{"compound": "Ti5Al2C3", "space_group": "#166", "system": "under biaxial strain of -3% in the (0001) plane", "method": "DFT-PBE", "lattice strain Δd/d0 of the (0001) planes [%]": 1.409}
{"compound": "Ni6MoSi6", "space_group": "#191", "system": "under biaxial strain of -1.2% in the (0001) plane", "method": "DFT-PBE", "lattice strain Δd/d0 of the (0001) planes [%]": 0.645}
{"compound": "1T-TiSe2", "space_group": "#164", "system": "under biaxial strain of -0.5% in the (0001) plane", "method": "PBE+D3(BJ)", "lattice strain Δd/d0 of the (0001) planes [%]": 0.279}
{"compound": "Se", "space_group": "#152", "system": "under biaxial strain of +2% in the (0001) plane", "method": "PBE+D3(BJ)", "lattice strain Δd/d0 of the (0001) planes [%]": -1.036}
{"compound": "SiP2O7", "space_group": "P63/m", "system": "-1.5% biaxial strain in the (0001) plane", "method": "DFT-PBEsol", "lattice strain Δd/d0 of the (0001) planes [%]": 0.434}
{"compound": "ordered W0.5Mo0.5N", "space_group": "#194", "system": "under biaxial strain of -0.75% in the (0001) plane", "method": "DFT-PBE", "lattice strain Δd/d0 of the (0001) planes [%]": 0.418}
{"compound": "V3BiSb", "space_group": "#166", "system": "under biaxial strain of -0.5% in the (0001) plane", "method": "DFT-r2SCAN", "lattice strain Δd/d0 of the (0001) planes [%]": 0.352}
{"compound": "beta-InSe", "space_group": "#194", "system": "under biaxial strain of -1.5% in the (0001) plane", "method": "PBE+D3(BJ)", "lattice strain Δd/d0 of the (0001) planes [%]": 0.931}
{"compound": "Ge2SbAuTe5", "space_group": "#156", "system": "under biaxial strain of +1% in the (0001) plane", "method": "rev-vdW-DF2", "lattice strain Δd/d0 of the (0001) planes [%]": -1.179}
{"compound": "FeIr", "space_group": "#166", "system": "under biaxial strain of +3% in the (0001) plane", "method": "DFT-PBEsol", "lattice strain Δd/d0 of the (0001) planes [%]": -1.484}
{"compound": "hexagonal InN", "system": "under biaxial strain of -1.5% in the (0001) plane", "method": "DFT-PBEsol", "lattice strain Δd/d0 of the (0001) planes [%]": 1.176}
{"compound": "Na3SbSeS3", "space_group": "R3m", "system": "-1.5% biaxial strain in the (0001) plane", "method": "DFT-r2SCAN", "remark": "doubtful", "lattice strain Δd/d0 of the (0001) planes [%]": 1.271}
{"compound": "ordered Na0.5Li0.5Ba3N", "space_group": "#187", "system": "under biaxial strain of +3% in the (0001) plane", "method": "DFT-PBEsol", "lattice strain Δd/d0 of the (0001) planes [%]": -0.229}
{"compound": "MgZn2-type ZrOs2", "system": "under biaxial strain of +2.4% in the (0001) plane", "method": "DFT-r2SCAN", "lattice strain Δd/d0 of the (0001) planes [%]": -2.418}
{"compound": "Al2O3", "space_group": "#148", "system": "under biaxial strain of +1.6% in the (0001) plane", "method": "DFT-PBEsol", "lattice strain Δd/d0 of the (0001) planes [%]": -0.723}
{"compound": "InSc2N3", "space_group": "#164", "system": "under biaxial strain of -0.8% in the (0001) plane", "method": "DFT-PBE", "lattice strain Δd/d0 of the (0001) planes [%]": 0.396}